amorphous InGaZnO_x (In/Ga/Zn molar ratio 2/3/1), Ga atom (with a share of the trapped electrons; neighbours O at 1.85, 1.95 and 2.01 Å; nearest metal In at 2.55 Å; 2.34 Å from the defect) at an O vacancy holding one H (charge -1; as H on metal; the missing O was bonded to 2 In, 1 Ga and 1 Zn; nearest metals In at 1.7 Å, Zn at 2.2 Å, Ga at 2.3 Å, In at 3.1 Å and Ga at 3.4 Å); LAK on r2SCAN geometries (remark: such values missed their lab check; a learned potential made the glass; it may ionize in a larger cell; metals trap two of the electrons, and in HSE06 such forms are almost never as stable as charge +1); ⁷¹Ga quadrupolar coupling constant C_Q: -27.7 MHz; quadrupolar asymmetry: 0.43
a-Ga-Zn-O (cation ratio Ga:Zn = 5:1), Ga atom (bonded to 4 O; 2.70 Å from the defect) at interstitial H (charge +1; as a hydroxyl; nearest metals Ga at 2.3 Å, Ga at 2.4 Å, Ga at 2.7 Å, Ga at 2.9 Å and Ga at 3.0 Å); HSE06 on r2SCAN geometries (remark: such values missed their lab check; a learned potential made the glass; the sign means little, as η is near 1); ⁷¹Ga quadrupolar coupling constant C_Q: 12.8 MHz
amorphous InGaZnO_x (In/Ga/Zn molar ratio 1/4/1), Ga atom (bonded to 4 O; 3.30 Å from the defect) at interstitial H (charge -1; as a hydroxyl; nearest metals Ga at 2.4 Å, Zn at 2.4 Å, Ga at 2.5 Å, Ga at 2.5 Å and In at 2.8 Å); HSE06 on r2SCAN geometries (remark: such values missed their lab check; a learned potential made the glass; metals trap two of the electrons, and in HSE06 such forms are almost never as stable as charge +1); ⁷¹Ga quadrupolar coupling constant C_Q: -13.2 MHz
amorphous Ga-Zn oxide (Ga:Zn = 2:1), Ga atom (bonded to 5 O at 1.88 to 2.10 Å), defect-free, quenched sample 5; HSE06 on r2SCAN geometries (remark: such values missed their lab check; a learned potential made the glass; the sign means little, as η is near 1); ⁷¹Ga quadrupolar coupling constant C_Q: -10.1 MHz
a-In-Ga-O (cation ratio In:Ga = 1:5), Ga atom (bonded to 4 O; 3.06 Å from the defect) at an O vacancy holding one H (charge -1; as H on metal; the missing O was bonded to 1 In and 2 Ga; nearest metals Ga at 1.7 Å, In at 1.8 Å, Ga at 2.2 Å, Ga at 3.2 Å and Ga at 3.3 Å); LAK on r2SCAN geometries (remark: such values missed their lab check; a learned potential made the glass; metals trap two of the electrons, and in HSE06 such forms are almost never as stable as charge +1); ⁷¹Ga quadrupolar coupling constant C_Q: -8.3 MHz
amorphous InGaZnO4 generated with a cooling rate of 270 K/ps, Ga atom (bonded to 4 O; 3.37 Å from the defect) at interstitial H (charge +1; as a hydroxyl; nearest metals Zn at 2.3 Å, Zn at 2.5 Å, Ga at 2.7 Å, Ga at 3.0 Å and In at 3.0 Å); HSE06 on r2SCAN geometries (remark: such values missed their lab check; a learned potential made the glass); ⁷¹Ga quadrupolar coupling constant C_Q: -18.0 MHz
amorphous InGaZnO_x (In/Ga/Zn molar ratio 3/1/1), Ga atom (bonded to 6 O at 1.90 to 2.17 Å), pristine, quenched model 5; DFT-r2SCAN (remark: such values missed their lab check; a learned potential made the glass); ⁷¹Ga quadrupolar coupling constant C_Q: 7.2 MHz; quadrupolar asymmetry: 0.84
a-Ga-Zn-O (cation ratio Ga:Zn = 1:1), Ga atom (neighbours O at 1.86, 1.89, 2.02 and 2.21 Å; H at 1.59 Å; nearest metal Ga at 2.84 Å; 1.59 Å from the defect) at an O vacancy holding two H (charge 0; as two H on metals; the missing O was bonded to 2 Ga and 1 Zn; nearest metals Ga at 1.8 Å, Ga at 2.1 Å, Zn at 2.1 Å, Ga at 3.5 Å and Zn at 3.7 Å); HSE06 on r2SCAN geometries (remark: such values missed their lab check; a learned potential made the glass; the sign means little, as η is near 1); ⁷¹Ga quadrupolar coupling constant C_Q: 24.5 MHz; quadrupolar asymmetry: 0.90